Compound  Symmetry  Functional  Crystallographic density Dx [g/cc]  Formation energy ΔEcp relative to the most competing phases [meV per atom]  E_coh per atom [eV/atom]
Cu₂Cd₃O₄Cl₂  I4/mmm, #139  DFT (r2SCAN)  6.52  147  3.23
Li₂BeGeO₄  Pc, #7  DFT (PBE)  3.43  -24  5.08